When TaNbIrPd (Pmmm) is calculated with DFT-r2SCAN, the width of hyperbolic range is 0.00 eV and the mean interband ε2 from 800 to 2500 nm is 29.
We ran r2SCAN+rVV10 on Bi2Ga2In (P4/mbm) and found that its width of hyperbolic range is 0.00 eV and its mean interband ε2 from 800 to 2500 nm is 106.
When Hf2ZrSn (P4/mmm) is calculated with DFT-r2SCAN, the width of hyperbolic range is 0.00 eV and the mean interband ε2 from 800 to 2500 nm is 45.
We ran DFT-r2SCAN on In6Pd2Mg (C2/m) and found that its width of hyperbolic range is 0.00 eV and its mean interband ε2 from 800 to 2500 nm is 53.